Computed values

According to PBEsol, Ge2SiN4 (I-42d) (+1% uniaxial strain along [001]) has a median of the energy distribution of optical transitions of 8.417 eV, an energy difference ΔE with respect to the unstrained lattice of 0.593 meV atom⁻¹ and a tension-positive uniaxial stress of 1.845 GPa.
According to PBEsol, ordered Sr₂Ta₀.₅Nb₀.₅NO₃ (Amm2, orthorhombic) has a median of the energy distribution of optical transitions of 5.662 eV.
According to r²SCAN, Cs₂RbAsF₆ (Fm3̄m, cubic) has a median of the energy distribution of optical transitions of 12.34 eV.
According to r²SCAN, InGa₄AlN₆ (P3, trigonal) (ε_[0001] = -1%, uniaxial) has a median of the energy distribution of optical transitions of 7.988 eV, an energy difference ΔE with respect to the unstrained lattice of 1.384 meV atom⁻¹ and a tension-positive uniaxial stress of -3.191 GPa.
According to EV93, ordered PbZnSe₀.₅Te₁.₅ (P4̄m2, tetragonal) has a median of the energy distribution of optical transitions of 3.674 eV.
At the mTASK level, GeH4 (P212121) shows a median of the energy distribution of optical transitions of 12.71 eV.
According to r2SCAN-L, ordered Si₀.₅Ge₀.₅ (P4̄m2, tetragonal) has a median of the energy distribution of optical transitions of 3.766 eV.
According to HSE06, ScB₃N₄ (Amm2, orthorhombic) (ordered Imm2 structure) has a median of the energy distribution of optical transitions of 8.660 eV.
According to rev-vdW-DF2, Sn₂O₃H₂ (R3̄, rhombohedral) has a median of the energy distribution of optical transitions of 6.345 eV.
At the r²SCAN level, TiGeO₄ (I4̄, tetragonal) shows a median of the energy distribution of optical transitions of 8.176 eV.
At the HSE06+BSE level, CSe2 (Cmce) shows a median of the energy distribution of optical transitions of 5.848 eV.
At the mBJ level, rock salt SnTe (uniaxial ε_[111] = +1.5%, ε⊥ = 0) shows a median of the energy distribution of optical transitions of 1.614 eV.
At the r²SCAN level, LaAlSiO₅ (C2/c, monoclinic) shows a median of the energy distribution of optical transitions of 11.46 eV.
At the PBEsol level, InO (P4₁2₁2, tetragonal) shows a median of the energy distribution of optical transitions of 4.745 eV.
At the HSE06+BSE level, Ge2SeTe (Cm) shows a median of the energy distribution of optical transitions of 2.856 eV.
At the rVV10 level, C₅H₃BrN₂O₂ (P1, triclinic) (pressure: 4 GPa) shows a median of the energy distribution of optical transitions of 5.441 eV.
According to mTASK, ordered MgSn₀.₅Si₀.₅As₂ (I4̄, tetragonal) has a median of the energy distribution of optical transitions of 5.437 eV.
According to rVV10, face-centered cubic Ar has a median of the energy distribution of optical transitions of 14.53 eV.
According to LDA, gamma-GeTe has a median of the energy distribution of optical transitions of 1.415 eV.
At the r2SCAN+D3(BJ) level, CN6O (Pnma) (at 3 GPa) shows a median of the energy distribution of optical transitions of 6.706 eV.
At the SCAN+rVV10 level, Ca₂CdPBi (Cmc2₁, orthorhombic) shows a median of the energy distribution of optical transitions of 3.285 eV.
According to r²SCAN, GeO₂ (Pbca, orthorhombic) has a median of the energy distribution of optical transitions of 11.27 eV.
At the PBEsol level, CsPbI₃ (Cmcm, orthorhombic) (biaxial ε∥ = +0.8%, (001) plane) shows a median of the energy distribution of optical transitions of 4.506 eV, an energy difference ΔE with respect to the unstrained lattice of 0.348 meV atom⁻¹ and an average in-plane stress (tensile positive) of 0.165 GPa.
At the HSE06+BSE level, ZnSnO₃ (P4/mbm, tetragonal) shows a median of the energy distribution of optical transitions of 7.077 eV.